1. rhombohedral Al3Rh4Sc (R-3m), fixed ScRh4Ga3 cell: r²SCAN avg. NN distance r_NN 2.563 Å, d_avg (Al site to first-shell neighbours) 2.768 Å
2. TlAuS2 (Cmcm), on the lattice of KAuS2: HSE avg. NN distance r_NN 2.573 Å, mean distance between the thallium site and the 8 closest atoms 3.417 Å
3. Zr4Nb5 (P-3m1), on the lattice of Ta4Nb5: r²SCAN avg. NN distance r_NN 2.788 Å, mean distance between the zirconium site and the 8 closest atoms 2.879 Å
4. monoclinic Ni3IrGe2Si2 (Pm), +2.4% strain along [001], no Poisson relaxation: r²SCAN avg. NN distance r_NN 2.348 Å, shortest Ni–neighbor distance in the first coordination shell 2.289 Å, longest center-to-vertex distance in the Ni coordination polyhedron 2.926 Å
5. cubic MnY2S4 (Fd-3m), +3% strain along [001], no Poisson relaxation: GGA-PBEsol avg. NN distance r_NN 2.522 Å, shortest S–neighbor distance in the first coordination shell 2.442 Å, longest center-to-vertex distance in the S coordination polyhedron 2.744 Å
6. monoclinic Bi4STe5 (Cm), +0.75% [010]/[001] shear strain: r2SCAN+D3(BJ) avg. NN distance r_NN 2.987 Å, shortest Te–neighbor distance in the first coordination shell 3.039 Å, longest center-to-vertex distance in the Te coordination polyhedron 3.310 Å
7. monoclinic Cu7Al3 (Cm), fixed Ni3Cu7 cell: GGA-PBEsol avg. NN distance r_NN 2.437 Å, mean distance between the aluminum site and the 12 closest atoms 2.529 Å
8. orthorhombic IrCoTa (Cmcm), fixed TaCoNi cell: r²SCAN avg. NN distance r_NN 2.439 Å, mean distance between the iridium site and the 12 closest atoms 2.609 Å